Cu3Sb [P63/mmc], (21-30) surface by r2SCAN+rVV10 -> work function φ 4.66 eV
Tl2GeO3 [Cmce] by HISS -> calculated bandgap energy Eg from HISS 3.34 eV, calculated Eg^dir − Eg (HISS) 0.15 eV
Ba2Sr4La3W6N18 [Immm] by r²SCAN -> magnetic moment per atom 0.00 μ_B/atom
SrLaNiCu2 (1 3 1) [Cmcm], without spin polarization by r²SCAN -> γ_surf 0.74 J/m²